DFT results

Formula & Space group & Case & Method & Remark & Result \\
\hline
Au4Al & P213 & r2SCAN structure & LAK + Boltzmann transport with a constant mean free path & the same calculation in r2SCAN missed its lab check; the mean Hall coefficient's sign depends on the scattering that is assumed & ordinary Hall coefficient for ω$_{cτ}$ ≪ 1 at 295 K (R$_{H}$ < 0 for electrons) -0.399 ×10⁻¹⁰ m³/C \\
TaCoB2 & Pnma & r2SCAN structure, axes b < a < c & r2SCAN + Boltzmann transport with a constant mean free path & this method missed its lab check; a component's sign depends on the scattering that is assumed; the bands' parts of the mean Hall coefficient nearly cancel, so unequal scattering could change even its sign & ordinary Hall coefficient for B ∥ a and ω$_{cτ}$ ≪ 1 at 295 K (R$_{H}$ < 0 for electrons) 10.8 ×10⁻¹⁰ m³/C; ordinary Hall coefficient R$_{0}$ at 295 K in a weak field parallel to b (negative for electron-like carriers) 4.08 ×10⁻¹⁰ m³/C; low-field ordinary Hall coefficient R$_{H}$ at 295 K for B ∥ c 0.561 ×10⁻¹⁰ m³/C; direction-averaged initial slope dρ_H/dB of the ordinary Hall resistivity at 295 K (negative if electron-like) 5.16 ×10⁻¹⁰ m³/C \\
LuZn2 & Imma & r2SCAN structure, axes a < b < c & HSE06 + Boltzmann transport with a constant relaxation time & the same calculation in r2SCAN missed its lab check on Hall coefficients for a constant mean free path & ordinary Hall coefficient for B ∥ a and ω$_{cτ}$ ≪ 1 at 295 K (R$_{H}$ < 0 for electrons) -0.942 ×10⁻¹⁰ m³/C; ordinary Hall coefficient R$_{0}$ at 295 K in a weak field parallel to b (negative for electron-like carriers) 6.40 ×10⁻¹⁰ m³/C; low-field ordinary Hall coefficient R$_{H}$ at 295 K for B ∥ c 1.29 ×10⁻¹⁰ m³/C; direction-averaged initial slope dρ_H/dB of the ordinary Hall resistivity at 295 K (negative if electron-like) 2.25 ×10⁻¹⁰ m³/C \\
β-YAl$_{3}$ & - & r2SCAN-optimized geometry & LAK + Boltzmann transport with a constant mean free path & the same calculation in r2SCAN missed its lab check; the mean Hall coefficient's sign depends on the scattering that is assumed & ordinary Hall coefficient for B ∥ a and ω$_{cτ}$ ≪ 1 at 295 K (R$_{H}$ < 0 for electrons) 2.90 ×10⁻¹⁰ m³/C; low-field ordinary Hall coefficient R$_{H}$ at 295 K for B ∥ c -5.70 ×10⁻¹⁰ m³/C; direction-averaged initial slope dρ_H/dB of the ordinary Hall resistivity at 295 K (negative if electron-like) 0.032 ×10⁻¹⁰ m³/C \\
HfIrGe & Pnma & r2SCAN structure, axes b < a < c & r2SCAN + Boltzmann transport with a constant relaxation time & this method missed its lab check on Hall coefficients for a constant mean free path; the mean Hall coefficient's sign depends on the scattering that is assumed & ordinary Hall coefficient for B ∥ a and ω$_{cτ}$ ≪ 1 at 295 K (R$_{H}$ < 0 for electrons) 0.151 ×10⁻¹⁰ m³/C; ordinary Hall coefficient R$_{0}$ at 295 K in a weak field parallel to b (negative for electron-like carriers) 1.16 ×10⁻¹⁰ m³/C; low-field ordinary Hall coefficient R$_{H}$ at 295 K for B ∥ c 0.449 ×10⁻¹⁰ m³/C; direction-averaged initial slope dρ_H/dB of the ordinary Hall resistivity at 295 K (negative if electron-like) 0.585 ×10⁻¹⁰ m³/C \\
LiNi2Si & Fm-3m & r2SCAN structure & r2SCAN + Boltzmann transport with a constant relaxation time & this method missed its lab check on Hall coefficients for a constant mean free path & ordinary Hall coefficient for ω$_{cτ}$ ≪ 1 at 295 K (R$_{H}$ < 0 for electrons) 0.429 ×10⁻¹⁰ m³/C \\
PtIn2 & Fm-3m & - & PBEsol + Boltzmann transport with electron-phonon scattering & the same calculation in r2SCAN missed its lab check on Hall coefficients for a constant mean free path & ordinary Hall coefficient for ω$_{cτ}$ ≪ 1 at 295 K (R$_{H}$ < 0 for electrons) 1.59 ×10⁻¹⁰ m³/C; phonon-limited Hall mobility μ$_{H}$ at 295 K 29 cm2/V·s \\
Cu1 Hf1 Si2 & P4/nmm, #129 & r2SCAN-optimized geometry & LAK + Boltzmann transport with a constant mean free path & the same calculation in r2SCAN missed its lab check & ordinary Hall coefficient for B ∥ a and ω$_{cτ}$ ≪ 1 at 295 K (R$_{H}$ < 0 for electrons) 6.60 ×10⁻¹⁰ m³/C; low-field ordinary Hall coefficient R$_{H}$ at 295 K for B ∥ c 1.58 ×10⁻¹⁰ m³/C; direction-averaged initial slope dρ_H/dB of the ordinary Hall resistivity at 295 K (negative if electron-like) 4.93 ×10⁻¹⁰ m³/C \\